Simulation summary

| crystal | symmetry | case | functional | result |
|---|---|---|---|---|
| tetragonal Sc-Pd-Ag compound Sc4PdAg3 | P4/mmm | - | DFT-r2SCAN | lattice parameter a 3.366 Å; unit cell dimension c 13.69 Å |
| hexagonal ScPd6Ge2 (scandium palladium germanide) | P-62m | - | DFT-r2SCAN | lattice parameter a 7.245 Å; unit cell dimension c 3.056 Å; volumetric mass density 9.907 g/cm3; mean NN distance 2.578 Å; average distance between Ge and its 11 nearest neighbours 2.752 Å |
| orthorhombic FrGaP (francium gallium phosphide) | Immm | - | DFT-r2SCAN | lattice parameter a 3.866 Å; b-axis lattice constant 9.748 Å; unit cell dimension c 10.98 Å |
| breyite (CaSiO3) | P-1 | - | DFT-HSE06 | lattice parameter a 6.690 Å; b-axis lattice constant 6.737 Å; unit cell dimension c 9.348 Å |
| Ti2CoAl3 | P63/mmc | Ru substituting for Co, 25% Ru | DFT-PBEsol | lattice parameter a 5.073 Å; unit cell dimension c 7.896 Å; average distance from the impurity site to the 6 nearest atoms 2.525 Å; lattice volume change on a per-atom basis 1.284 % |
| monoclinic VSnPtS6 (vanadium tin platinum sulfide) | Cm | - | rVV10 | lattice parameter a 12.63 Å; b-axis lattice constant 3.575 Å; unit cell dimension c 8.282 Å |
| PdCu2 | I4/mmm | - | DFT-r2SCAN | lattice parameter a 2.921 Å; unit cell dimension c 8.879 Å |
| tetragonal Ba-Ga-Al compound BaGa3Al4 | P4/mmm | - | DFT-r2SCAN | lattice parameter a 4.580 Å; unit cell dimension c 8.011 Å |